Computed values

| formula | symmetry | system | functional | remark | result |
|---|---|---|---|---|---|
| MgPdPt2O6 | Cmmm | Pd on Pt's site | r2SCAN with HSE06 band edges | further charges may be stable | transition level above valence band (0/-1) 1.48 eV; transition level below conduction band (0/-1) 0.69 eV |
| BaAgScSe3 | P21/m | Mn on the Sc site | r2SCAN+rVV10 with HSE06 band edges | - | emission width at 300 K (electron capture at charge 0) 0.30 eV |
| LaRh2ZnSi(101) slab | P4/nmm | outermost layer half a plane of La, subsurface RhZn | DFT-r2SCAN | - | tensile surface stress averaged over directions 1.5 N/m |
| chalcopyrite ZnSiSb2(110) slab | - | outermost layer ZnSiSb2, subsurface ZnSiSb2, from the bulk band edges | DFT-HSE06 | - | electron affinity 3.68 eV |
| Rb2SrThS4 | P2/m | Rb vacancy, site 1a at 0 0 0 | r2SCAN+rVV10 with HSE06 band edges | further charges may be stable | transition level above valence band (0/-1) 0.48 eV; transition level below conduction band (0/-1) 2.73 eV |
| beta-Si3N4 | - | In on the Si site | DFT-HSE06 | further charges may be stable | zero phonon line (electron capture at charge 0) 5.10 eV; relaxation energy (electron capture at charge 0) 0.86 eV; mean phonon energy (electron capture at charge 0) 88 meV; lower bound on the Huang Rhys factor (electron capture at charge 0) 9.9; classical barrier to nonradiative capture (electron capture at charge 0) 5.18 eV; emission peak if radiative (electron capture at charge 0) 4.23 eV |
| In0.889Al0.111Sb | F-43m | disordered solid solution | r2SCAN+rVV10 | - | formation energy -0.20 eV/atom |
| Bi2TeO6 | P21/c | O self-interstitial, in equilibrium with the host's decomposition products | r2SCAN with HSE06 band edges | - | formation energy with Fermi level in mid gap 1.42 eV |